Calculated properties

rev-vdW-DF2 gives Ti(cyclo[CCHCHCHCHCH])(C6H6) adsorbed on Si/Ti-terminated C54-TiSi2(131) (axes a < b < c) a shortest bond from adsorbate Ti to surface Si of 2.61 Å, a shortest bond from adsorbate Ti to surface Ti of 3.02 Å, a shortest bond from adsorbate C to surface Ti of 2.25 Å, a shortest bond from adsorbate H to surface Ti of 2.08 Å, a longest Ti-C bond length within the adsorbate of 2.45 Å and a longest C-C bond length within the adsorbate of 1.45 Å.